Computed values

- InGa<sub>4</sub>AlN<sub>6</sub> in P3, #143: r²SCAN a-axis lattice constant 5.601 Å, c 5.235 Å, ρ 5.892 g/cm³, average nearest-neighbor distance 1.938 Å, average distance from N to its 4 nearest neighbors 1.978 Å
- Ag4CuIn in P4/mmm, (110) surface, 8.4 Å film: MACE-MPA-0 (machine-learned potential) γ<sub>surf</sub> 0.71 J/m²
- Ti<sub>5</sub>FeN<sub>6</sub> in C2/m, #12: r²SCAN (remark: not the ground state) magnetic moment 0.35 μ_B/atom
- HfMoSi(10-10) in P-62m, #189, 6.1 Å thick film: r²SCAN average nearest-neighbor distance 2.572 Å, slab thickness between the outermost nuclei 4.476 Å, separation of the closest pair of atoms 2.495 Å
- Ca<sub>3</sub>InN<sub>3</sub> in P6<sub>3</sub>/m, #176, neutral V<sub>Ca</sub>, supercell size: 28 atoms: PBEsol+D3(BJ) theoretical energy gap between occupied and unoccupied states 0.000 eV
- La4PtSeS2 in Imma: AM05 D(E) averaged from about 0.4 eV below to about 0.4 eV above E<sub>F</sub> 0.665 states/eV per atom
- Ba4Ta2O9 in P63/m, H substituting for O (5-fold site), 1 in 18: HSE06 substitutional energy 5.36 eV
- Mo<sub>4</sub>NiCuAl<sub>10</sub> in Pmmm, #47, neutral V<sub>Mo</sub> (site 2 of 3), 32-atom host supercell, chemical potentials taken from the elemental phases: SCAN+rVV10 (remark: doubtful: it includes the strain energy of another functional's geometry) formation energy 2.15 eV
- BeZn<sub>4</sub>S<sub>3</sub>Te<sub>2</sub> in R3m, #160, Ag<sub>Zn</sub> (site 3 of 4), 6.25% Ag substitution: r²SCAN (remark: doubtful: the moment doesn't fit the electron count, so bands are partly filled on this k-mesh) cell spin magnetic moment 0.556 μ_B, highest spin moment of any atom 0.087 μ_B
- Na2MgAlF7 in Imma, neutral Na vacancy (4-fold site), 44-atom cell: PBE0 cell spin magnetic moment 1 μ_B
- Ba<sub>2</sub>CdSb<sub>2</sub> in Cmc2<sub>1</sub>, #36: PBEsol aggregate shear-wave velocity V<sub>S</sub> 1.762 km/s, Debye temperature from elastic constants 175.8 K
- Ba<sub>2</sub>Ag in P31m, #157: BEEF-vdW D(E) averaged from about 0.4 eV below to about 0.4 eV above E<sub>F</sub> 1.159 states/eV per atom